First-principles data

Task: estimate the AM05 result for a Pb-for-Sb substitution (6-fold site) in LaSb5O12 [R-3m] (1 in 10).
Answer: total magnetization of the cell 0.964 μB and largest single-site spin moment (m_max) 0.074 μB

Task: estimate the PBEsol result for Pb substituting for Sb in Ti2Ni9Sb [P4/mmm] (1 in 4).
Answer: DOS near EF (about ±0.4 eV) 0.458 states/eV per atom